Ag2PoS3 (Cc) | r2SCAN | Ag 4d orbital occupancy per atom: 9.8 | occupied Ag 4d band center relative to the valence band maximum: -3.15 eV | Po 6p orbital occupancy per atom: 3.0 | S 3p orbital occupancy per atom: 4.8 | occupied S 3p band center relative to the valence band maximum: -2.95 eV
triclinic Al$_{11}$Mn$_4$ | r2SCAN | Mn 3d orbital occupancy per atom: 6.0 | mean energy of the filled manganese 3d states measured from the Fermi level: -2.09 eV | Al 3p orbital occupancy per atom: 2.2 | mean energy of the filled aluminum 3p states measured from the Fermi level: -4.16 eV
Ba5Ru2O9Br2 (P63/mmc) | r2SCAN | Ba 5p orbital occupancy per atom: 5.9 | occupied Ba 5p band center relative to the valence band maximum: -11.65 eV | Ru 4d orbital occupancy per atom: 5.6 | occupied Ru 4d band center relative to the valence band maximum: -4.05 eV | O 2p orbital occupancy per atom: 5.1 | occupied O 2p band center relative to the valence band maximum: -2.65 eV
Co3Pt7 (C2/m) | r2SCAN | Co 3d orbital occupancy per atom: 7.6 | mean energy of the filled cobalt 3d states measured from the Fermi level: -2.76 eV | Pt 5d orbital occupancy per atom: 9.0 | mean energy of the filled platinum 5d states measured from the Fermi level: -3.64 eV
cubic PtFe$_7$N$_2$ (Fm$\bar{3}$m) | r2SCAN | Fe 3d orbital occupancy per atom: 6.6 | mean energy of the filled iron 3d states measured from the Fermi level: -3.09 eV | Pt 5d orbital occupancy per atom: 9.1 | mean energy of the filled platinum 5d states measured from the Fermi level: -3.64 eV | N 2p orbital occupancy per atom: 4.4 | mean energy of the filled nitrogen 2p states measured from the Fermi level: -6.77 eV
cubic Sn$_3$Mg$_8$Ge (Pm$\bar{3}$m) | r2SCAN | Sn 5s orbital occupancy per atom: 1.7 | occupied Sn 5s band center relative to the valence band maximum: -7.80 eV | Sn 5p orbital occupancy per atom: 4.7 | occupied Sn 5p band center relative to the valence band maximum: -2.36 eV | Ge 4s orbital occupancy per atom: 1.7 | occupied Ge 4s band center relative to the valence band maximum: -8.77 eV
monoclinic CrBiS$_2$ (P2$_1$/m) | r²SCAN+rVV10 | S 3p orbital occupancy per atom: 4.7 | mean energy of the filled sulfur 3p states measured from the Fermi level: -3.70 eV
Cs2YbFe(CN)6 (Fm-3m) | r2SCAN | Fe 3d orbital occupancy per atom: 6.8 | occupied Fe 3d band center relative to the valence band maximum: -4.73 eV | C 2p orbital occupancy per atom: 2.4 | occupied C 2p band center relative to the valence band maximum: -7.03 eV | N 2p orbital occupancy per atom: 3.7 | occupied N 2p band center relative to the valence band maximum: -6.78 eV